First-principles data

[B3LYP-D4/C-PCM] TS2 for Si–O bond cleavage in Si(OH)2F-OSi(OH)3 (SiO2 cluster model) by aqueous HF2⁻, 6 further explicit waters, etchant at 1 mol/L, associative path; at this point: Si-O breaks and H transfer: Si–O(leaving group) distance = 1.923 angstrom, magnitude of the imaginary wavenumber = 534 cm^-1
[B3LYP-D4/C-PCM] intermediate in the aqueous cleavage of the Si-O bond of Si(OH)3-OC2H5 (a cluster model of deposited SiO2) by HF with H3O⁺, 3 further explicit waters, etchant at 1 mol/L, its parts already together, associative path; at this point: adduct: Si–O(leaving group) distance = 1.891 angstrom, interatomic distance between Si and F in the new bond = 1.690 angstrom, angle between the newly formed bond and the leaving-group bond = 177 °